First-principles data

DFT-LDA gives monoclinic ScCuSSe (space group C2/m) a calculated smallest direct gap of 0.871 eV.
HISS+SOC gives the (110) surface of cubic BaF2 (space group Fm-3m) (4.3 Å film) an electron affinity of 0.67 eV.
HSE12s predicts that an isolated sheet of rhombohedral CoCl3 (cobaltic chloride) (space group R-3) (3 layers thick) has a calculated smallest direct gap of 3.755 eV.
HLE17 predicts that orthorhombic CaMg2Cu2 (110) (space group Cmc2_1) (slab thickness = 8.1 Å) has a work function of 3.87 eV.